Calculated properties

## CpZr(NMe2)3 adsorbed on clean Ta(110), intact molecule, surface coverage 0.81 nm^-2
r2SCAN+rVV10 results
remark: partly dissociated, with a bond stretched by over 18%; at best metastable, as a reacted form is lower in r2SCAN+rVV10
d_min(Zr_ads-Ta_surf): 3.01 angstrom
d_min(C_ads-Ta_surf): 2.19 angstrom
d_min(N_ads-Ta_surf): 2.27 angstrom
largest Zr-C bond length change, adsorbed minus free molecule: 2.298 angstrom
largest change in C-C bond length on adsorption: 0.132 angstrom
largest Zr-N bond length change, adsorbed minus free molecule: 0.129 angstrom